First-principles data

Compound  Symmetry  Method  Volume [Å³/atom]
ordered Sc0.5In0.5N  C2/m, No. 12  PET-OMAD-S (machine-learned potential)  11.9